LC-ωPBE-D3(BJ)/SMD//B3LYP-D4 gives the aqueous Ge(OGeH3)2(OH)-OGeH3 + HF reaction (Ge–O cleavage, GeO2 cluster model) (microsolvated by 3 extra waters, 1 mol/L etchant, associative route) (remark: this method missed its lab check; the change with temperature is unreliable) a log10 of the pseudo-first-order Eyring rate constant per bond in s⁻¹ at 80 °C and 1 mol/L etchant of 3.7.
BEEF-vdW on rev-vdW-DF2 geometries predicts that an ordered monolayer of the alcohol C18H38O (R-OH → RO* + H*, R = octadecyl, H* on a surface anion) on bare w-ZnO(10-10) (molecules packed at 2.98 per nm², 1 to a cell) (remark: not checked against measurements) has a reaction energy per molecule relative to the uncoated surface and gas-phase molecules (negative = favorable) of -2.20 eV.
r2SCAN gives an O atom (bonded to 1 In, 2 Ga and 1 Zn; 3.35 Å from the defect) at an O vacancy (charge 0; the missing O was bonded to 2 Ga and 1 Zn; nearest metals Ga at 1.6 Å, Zn at 1.7 Å, Ga at 2.2 Å, Ga at 2.6 Å and In at 3.3 Å) in amorphous In-Ga-Zn oxide (In:Ga:Zn = 1:4:1) (remark: such values missed their lab check; a learned potential made the glass) a nuclear quadrupole coupling constant C_Q of ¹⁷O of -1.49 MHz and a η (EFG) of 0.38.
r2SCAN predicts that S trapped at a vacancy of Ni in Ni3Si in Pm-3m (S next to 11 Ni and 1 Si, one Si atom moved from its own site to a site of Ni) has an energy quantum of the softest of the three localised sulfur vibrations with the host held fixed of 16 meV, an energy quantum of the second-highest of the three localised sulfur vibrations with the host held fixed of 25 meV and a ħω_max of the three S modes (fixed host) of 29 meV.
optB88-vdW//rev-vdW-DF2 predicts that the reaction CH3NHCH2* → CH3NHCH* + H* on Co/Si-terminated CoSi2(110) (remark: not checked against measurements) has an energy of reaction with all species adsorbed separately of 0.44 eV.
r2SCAN+rVV10 predicts that initially bare Al(100), after adsorbing 3.1 N per nm² (1.27 nm² cell) (remark: a rebuilt layer, which a real surface needn't reach) has an initial mean Bader charge of surface Al later bonded to 1 added N of 0.00 e, a pre-modification average Al–Al back-bond distance (bonds that remain unbroken) at surface Al sites that bind 1 added N of 2.836 Å and a dbb(Al–Al), mean over intact back bonds, after modification, surface Al bonded to 1 added N of 2.908 Å.
r2SCAN predicts that an O atom (bonded to 1 In and 2 Zn; 1.98 Å from the defect) at interstitial H (charge -1; as a hydroxyl; nearest metals Zn at 2.4 Å, Zn at 2.5 Å, Zn at 2.8 Å, Zn at 2.8 Å and Zn at 2.8 Å) in amorphous oxide of In and Zn in the atomic ratio 1:1 (remark: not checked against measurements; a learned potential made the glass; it may ionize in a larger cell; metals trap two of the electrons, and in HSE06 such forms are almost never as stable as charge +1; without the cell's charged background, about 0.2 eV higher per unit of positive charge; with the core hole its sign may differ) has an initial-state ΔBE(O 1s) vs. the O mean in the defect-free film of 0.17 eV and an initial-state O 1s core-level shift (CLS) from the same atom's binding energy in the pristine structure of 0.17 eV.
r2SCAN+rVV10 gives a surface Rh atom (bonded to H and 9 Rh, and to Si of the adsorbate; 0.1 Å above the adsorbate-free surface's top heavy atom) beside reacted SiHCl3 (split into Cl2Si (on Rh), H (on Rh) and Cl (on Rh)) on pristine Rh(111) (adsorbed at a surface density of 1.01 × 10¹⁴ per cm²) (remark: other products may be lower) a bond length d(Rh-H) of 1.77 Å, a length of the shortest rhodium–rhodium bond of 2.66 Å, a d_max(Rh–Rh) of 2.74 Å and a Rh–Si(ads) bond length of 2.26 Å.